Simulation summary

## Ba2SnBiSb in Pmmn
r²SCAN+rVV10 results
quadrupole coupling size (Sb): 466 MHz
highest NQR line (Sb): 134 MHz

## Sr2YBiO6 in R-3
r2SCAN meta-GGA results
quadrupole coupling size (O): 4.97 MHz
highest NQR line (O): 1.47 MHz

## KNaSmNbO5 in P4/nmm
r2SCAN meta-GGA results
quadrupole coupling size (Na): 1.87 MHz
highest NQR line (Na): 0.933 MHz
field gradient Vzz (Nb): 9.34 ×10²¹ V/m²
field gradient's asymmetry (Nb): 0.00
quadrupole coupling size (Nb): 72.3 MHz
highest NQR line (Nb): 12.0 MHz

## Ca2CuPo4O10Cl2 in P-1
r²SCAN+U results
quadrupole coupling size (Cu): 61.8 MHz
highest NQR line (Cu): 31.0 MHz
field gradient Vzz (Cl): -3.42 ×10²¹ V/m²
field gradient's asymmetry (Cl): 0.45
quadrupole coupling size (Cl): 6.76 MHz
highest NQR line (Cl): 3.49 MHz

## TiNb2S6 in C2/m
r²SCAN+rVV10 results
quadrupole coupling size (Nb): 50.4 MHz
highest NQR line (Nb): 8.39 MHz

## NaLi2PS4 in I-42m
r2SCAN meta-GGA results
quadrupole coupling size (S): 32.9 MHz
highest NQR line (S): 16.4 MHz

## Zr2Fe15Al2 in R-3m
r2SCAN meta-GGA results
quadrupole coupling size (Al): 3.48 MHz
highest NQR line (Al): 1.04 MHz

## Cr2ZrO8 in P-3m1
r²SCAN+rVV10 results
quadrupole coupling size (Zr): 10.6 MHz
highest NQR line (Zr): 3.19 MHz